## BiInF8 in C2/m, (001) surface
HSE06, as a correction to r2SCAN+rVV10 results
ionisation energy by HSE06: 12.18 eV
electron affinity by HSE06 at the most stable face: 7.07 eV

## orthorhombic TcMo2Ge3Si3 in Pnma
DFT (r2SCAN) results
net moment: 0.00 μB per atom

## hexagonal V2Ti3Ge3 in P63/mcm
DFT (r2SCAN) results
computed band gap: 0.00 eV

## tetragonal SrLi2GeO4 in I-42m
DFT (r2SCAN) results
energy of formation: -2.43 eV per atom

## orthorhombic DyLaO3 in Pnma
hybrid DFT (HSE06) results
remark: 4f levels left out
computed least direct gap: 6.31 eV
computed band gap with spin-orbit coupling: 6.28 eV

## trigonal TeS in P3221
r2SCAN+rVV10 results
density: 4.63 g/cm³
energy above competing phases: 47 meV/atom
cohesive energy: 2.74 eV/atom

## Sc4ZrC4 in I4/m, (121) surface
DFT (r2SCAN) results
surface energy: 1.41 J/m²

## CdZnBe2Te4 in P21
HSE06 with spin-orbit coupling where it matters, averaged at 300 K, over all directions results
mean hole mass in HSE06: 0.45 mₑ

## orthorhombic ZnI2 in Ibam
HSE06+D3 results
computed band gap: 3.47 eV
experimental value: ZnI2 (I41/acd): band gap = 4.75 eV

## monoclinic AlZn2Cd2LiS6 in P21
r2SCAN+rVV10 results
density: 3.80 g/cm³
energy above competing phases: 7 meV/atom
cohesive energy: 3.55 eV/atom

## monoclinic MoNbInO7 in P21/m
r2SCAN+rVV10 results
net moment: 0.00 μB per atom

## rhombohedral Rh7Mg3CaP6 in R-3m
DFT (r2SCAN) results
net moment: 0.00 μB per atom

## (0001) hexagonal Y2CsTe3 surface in P-6m2
r2SCAN+rVV10 results
surface energy: 0.44 J/m²

## tetragonal CaBa3NaSiS4 in I-4
DFT (r2SCAN) results
volume: 29.3 Å³ per atom

## (0 0 1) tetragonal ZrGaCl surface in P4/nmm
DFT (r2SCAN) results
surface energy: 0.06 J/m²

## BeHPO4·H2O in P1, (001) surface
r2SCAN+rVV10 results
remark: may be polar
surface energy: 0.59 J/m²